Computed values

Compound & Space group & Functional & avg. distance from Mg to its 12 NNs [Å] & avg. distance from Cd to its 12 NNs [Å] \\
\hline
In$_{3}$Sc$_{6}$CdMg$_{2}$ & C2/m & r2SCAN meta-GGA & 3.166 & 3.163 \\